Simulation summary

formula	space group	case	method	cleavage energy E<sub>cl</sub> [J m⁻²]
3R-WS2	R3m	sheet, 1 layer	r2SCAN+D3(BJ)	0.45
orthorhombic CrOCl	No. 59	two-dimensional crystal, 2-layer	rev-vdW-DF2	0.23